Computed values

tetragonal BaSr3Pd (space group #107) / BLYP / calculated E_g 0.00 eV
ZrSeH2 (space group R3m) / AM05 (remark: doubtful: the gap is so narrow that the bands may be crossed or inverted) / calculated E_g 0.08 eV
orthorhombic Pd3S (1 0 0) (space group #63), film thickness 7.3 Å / HSE06 / calculated E_g 0.00 eV
orthorhombic PtNi2B (0 0 1) (space group #63), film thickness 10.5 Å / HSE06 / calculated E_g 0.00 eV
orthorhombic La2Ru2Al (1 0 0) (space group #71), film thickness 8.0 Å / HSE06 / calculated E_g 0.00 eV
SmRh2Ge2 (space group I4/mmm), (100) surface, 4.1 Å film / HSE06 / calculated E_g 0.00 eV
tetragonal Rb3TcO4 (space group #121) / vdW-DF2 / calculated E_g 0.75 eV
BaAl2Ti2O8 (space group P-3) / HSEsol+SOC / calculated E_g 6.51 eV
HfAgZn, (10-10)-cut slab, around 13 Å in thickness, indices relative to the ordered structure's axes, outermost Ag exchanged for Cd / HSE06 / calculated E_g 0.00 eV
cubic LaNiBi (1 1 0) (space group #216), film thickness 4.7 Å / PBEsol+DMFT / calculated E_g 0.57 eV
K2SrZn2S4 (space group C2/m) / HSE03 / calculated E_g 2.97 eV
YZn2Ga (space group P63/mmc), (10-10) surface, 3.7 Å film / HSE06 / calculated E_g 0.00 eV
tetragonal PbB2Se4 (1 0 0) (space group #97), film thickness 11.1 Å / HSE06 / calculated E_g 2.23 eV
Zr2NbCo4Ge4 (space group Imm2) / HSE06 / calculated E_g 0.00 eV
tetragonal K2MnCl4Br2 (space group #139) / HSE06 / calculated E_g 1.25 eV
hexagonal Sc6IrAs2 (10-10) (space group #189), film thickness 19.0 Å / r2SCAN / calculated E_g 0.00 eV
tetragonal Sc2NbSi2 (1 0 0) (space group #127), film thickness 13.7 Å / HSE06 / calculated E_g 0.00 eV
rhombohedral Sc3C (11-20) (space group #166), film thickness 8.2 Å / HISS / calculated E_g 0.00 eV
tetragonal Sc4FeCo3 (1 0 0) (space group #139), film thickness 4.3 Å / PBEsol / calculated E_g 0.00 eV
CaZnAs (space group C2/m) / HISS / calculated E_g 0.90 eV
triclinic Ru2Nb2C3 (space group #2) / HSE06 / calculated E_g 0.00 eV
monoclinic ordered Mg0.375Zn0.625O (space group #6) / PBEsol / calculated E_g 1.44 eV
monoclinic ordered Cd0.8Zn0.2Se0.8Te0.2 (space group #5) / HSE06 / calculated E_g 1.35 eV
monoclinic ordered In0.2Ga0.8P0.8As0.2 (space group #8) / SCAN+rVV10 / calculated E_g 1.44 eV